Compound & Space group & Functional & Result & observed \\
\hline
VSi4C5 & No. 160 & DFT (PBE) & ρ 3.456 g/cm^3; mean nearest-neighbor separation 1.900 Å; unit-cell parameter a 3.099 Å; c 38.71 Å; average V-site bond length (4 nearest neighbors) 1.967 Å & - \\
bcc Sn & - & DFT (PBE) & ρ 7.142 g/cm^3; mean nearest-neighbor separation 3.298 Å; unit-cell parameter a 3.808 Å; d_min(Sn–any atom) 3.298 Å & Sn (phase not stated): density = 7.3 g/cm³ (293 K, higher of two allotrope values) \\